## GeSi₂S₆ [#15]
DFT-r2SCAN results
V/N: 22.9 Å³/atom

## Ba3PbCl4F4 [P4mm]
DFT-r2SCAN results
V/N: 22.7 Å³/atom